Calculated properties

Compound & Symmetry & Theory & Largest atomic moment [μB] & Magnetisation [T] & Size of the spin polarisation at Fermi level [%] & Lead of parallel spins over the best other order [meV per magnetic atom] \\
\hline
FePd$_{3}$H & Pm$\bar{3}$m, cubic & r2SCAN meta-GGA & 3.67 & 0.00 & 0.0 & -92 \\